Computed values

DFT-r2SCAN run on Ca4Se3(10-11) surface (R-3m), film thickness 10.6 Å (remark: doubtful: the cells may differ in a second way, such as a distortion that only some of them made, so their differences needn't come from the stated change) finished: density of states within about 0.2 eV of the Fermi level = 0.281 states/eV per atom
DFT (LDA) run on MgPt2SnSr(100) surface (I-4m2), film thickness 8.7 Å finished: density of states within about 0.2 eV of the Fermi level = 0.518 states/eV per atom
DFT (LDA) run on PdPtSc2, slab model of the (110) surface, ~9 Å thick, outermost Pd replaced by Li finished: density of states within about 0.2 eV of the Fermi level = 0.879 states/eV per atom
optPBE-vdW run on InLaPd (P-62m) finished: density of states within about 0.2 eV of the Fermi level = 0.808 states/eV per atom
r2SCAN+rVV10 run on Cu2MnPt(100) surface (I4/mmm), film thickness 3.7 Å (remark: doubtful) finished: density of states within about 0.2 eV of the Fermi level = 0.351 states/eV per atom, spin polarisation near the Fermi level = 4.54 %
DFT-r2SCAN run on AsHf4P2Sb(11-20) surface (P-6m2), film thickness 9.3 Å finished: density of states within about 0.2 eV of the Fermi level = 0.376 states/eV per atom
OFR2 run on RuSiY (P4/nmm) finished: density of states within about 0.2 eV of the Fermi level = 0.632 states/eV per atom
MVS run on In2MgRh3(11-20) surface (P-3m1), film thickness 8.9 Å finished: density of states within about 0.2 eV of the Fermi level = 0.436 states/eV per atom